Calculated properties

Calculations on luzonite-type In0.25Ga0.75P in No. 215 with DFT-PBEsol yield a hole eff. mass (directional harmonic avg.) of 0.198 m₀, a maximum zone-centre vibrational frequency of the computational cell of 356.9 cm-1 and an E_mix (ref. GaP and InP, both F-43m) of 21.04 meV/atom.
Calculations on Sn2AsBr in Pmn21 with DFT-PBE yield a hole eff. mass (directional harmonic avg.) of 0.299 m₀.
Calculations on Cs4ZnHgCl8 in Pm with DFT (r2SCAN) (remark: doubtful) yield a hole eff. mass (directional harmonic avg.) of 1.294 m₀.
With PW91, we obtain for orthorhombic SnGeSi4 in No. 44 a hole eff. mass (directional harmonic avg.) of 0.145 m₀.
With WC, we obtain for monoclinic Ta2Sc5LuO14 in No. 5 a hole eff. mass (directional harmonic avg.) of 1.764 m₀.
Calculations on a 2D form of ordered GeTe0.25Se0.75 with revPBE yield a hole eff. mass (directional harmonic avg.) of 0.211 m₀.
With DFT-PBEsol, we obtain for orthorhombic NbTaSc2O8 in No. 21 (remark: doubtful) a hole eff. mass (directional harmonic avg.) of 1.812 m₀.
Calculations on a 2D form of rucklidgeite (Bi2PbTe4) (1 layer) with rVV10 yield a hole eff. mass (directional harmonic avg.) of 0.811 m₀.